Compound, Space group, Functional, Result
FeNi4Pt, C2/m, r²SCAN, Fe-3d N(EF) per eV per Fe atom 0.29; Ni-3d N(EF) per eV per Ni atom 0.60; Pt-5d N(EF) per eV per Pt atom 0.29
BRuV, P-62m, r²SCAN, rigidity modulus 172 GPa; Young's modulus 433 GPa; Poisson ratio 0.26; volumetric mass density 8.39 g/cc; bulk modulus of elasticity 295 GPa; elastic anisotropy (universal index) 0.07